Ta$_{2}$Mn$_{5}$AlB$_{2}$ (space group P4/mbm) by r²SCAN → enthalpy of formation -0.34 eV atom⁻¹
CsRb2AlS3 (space group C2/m) by HSE → theoretical E$_{g}$ 3.86 eV